First-principles data

* Si4Ge3C (P-43m), neutral C-on-Si antisite, 64-atom cell: GFN1-xTB (tight binding) DOS near EF (about ±0.4 eV) 0.191 states/eV per atom
* Ta2NbN3 (P-62c), V substituting for Ta (6-fold site), 25% V: PBEsol+SOC DOS near EF (about ±0.4 eV) 0.173 states/eV per atom
* HfMoN2 (P-6m2): PBE DOS near EF (about ±0.4 eV) 0.290 states/eV per atom
* Ge2Si5C (Pmm2): PBE DOS near EF (about ±0.4 eV) 0.060 states/eV per atom
* Ni2AgSn (Fm-3m): LDA DOS near EF (about ±0.4 eV) 0.598 states/eV per atom
* HfZr2N3 (P2_1/m), neutral Zr antisite on the Hf site (Zr_{Hf}), 24-atom simulation cell: PBEsol DOS near EF (about ±0.4 eV) 0.315 states/eV per atom
* CuIn5O8 (F-43m), neutral In vacancy (6-fold site), 28-atom cell: PBEsol+D3(BJ) (remark: doubtful) DOS near EF (about ±0.4 eV) 0.428 states/eV per atom
* CrN (I4/mmm), C substituting for N, 1 in 16: vdW-DF (remark: doubtful) DOS near EF (about ±0.4 eV) 0.519 states/eV per atom, electron spin polarization in an energy window around EF -8.10 %
* VNbSe4 (P-6m2), neutral Se vacancy (Vac_{Se}) (next to 3 V), 24-atom simulation cell: PBE DOS near EF (about ±0.4 eV) 0.623 states/eV per atom
* Fe5Co2Ni3 (P2/m): PBE DOS near EF (about ±0.4 eV) 1.021 states/eV per atom, electron spin polarization in an energy window around EF -22.15 %, maximum site-projected spin moment 2.511 μB
* In2Ga4AsSb5 (Pm), Sn incorporated on the Sb sublattice (Sn_{Sb}) (site 4 of 5), with 20% tin: PW91 DOS near EF (about ±0.4 eV) 0.158 states/eV per atom
* bcc tantalum: PBEsol DOS near EF (about ±0.4 eV) 1.273 states/eV per atom